optB88-vdW//r2SCAN+rVV10 predicts that the reaction OH* + tBuCOOH → O2CtBu* + H2O (tBuCOOH = pivalic acid) on amorphous SiO2 with 4.1 OH per nm² (1.45 nm² cell) (remark: r2SCAN+rVV10 missed its lab check on barriers; one patch of a glass that a learned potential made; the saddle covers only part of the step; the slab has a lower form) has an activation energy Ea referenced to the adsorbed state of 1.25 eV and an ETS relative to the separated reactants of -0.22 eV.